DFT results

crystal, space group, system, method, remark, energy of substitution [eV]
AlNa3As2, Ibam, "Se at the As position, 1 in 16", PET-OMat-S (machine-learned potential), -, -0.91
Mo, Im-3m, "Ag substituting for Mo, 1 in 32", r2SCAN+D3(BJ), doubtful, 1.89
tetragonal AIS, -, "Na at the In position, 1 in 8", DFT-PBEsol, -, 1.24
Na2AgTlF6, R3, "Sn substituting for Tl, 1 in 4", r2SCAN+rVV10, -, -2.58
In2Zn, Fm-3m, "Hg at the In position, 1 in 16", r2SCAN+SOC, doubtful: it includes the strain energy of another functional's geometry, 0.04
Ag2ZnSnS4, I-42m, "Ti substituting for Sn, 1 in 4", r2SCAN+rVV10+SOC, -, -2.61
SnAlMg4, P4/mmm, "Hg at the Al position, 1 in 4", OFR2, -, -0.81
ordered CaPd2Sn0.5Ge1.5, C222, "Zn at the Ge position (4-fold site), 1 in 9", DFT-r2SCAN, -, -0.21
Al3Ga2InP6, P1, "Ge at the Ga position, 1 in 6", DFT-PBEsol, -, 1.50
In4Rh2Sc3, P-6, "Al at the In position (12-fold site), 1 in 12", PET-OMat-S (machine-learned potential), -, -0.44
Ti2Ge, I4/mcm, "In at the Ge position, 1 in 8", TM, doubtful: it includes the strain energy of another functional's geometry, 2.51
Mg3Sc3CuGe2, P31m, "Ga substituting for Ge, 1 in 6", r2SCAN-L, doubtful: it includes the strain energy of another functional's geometry, 0.49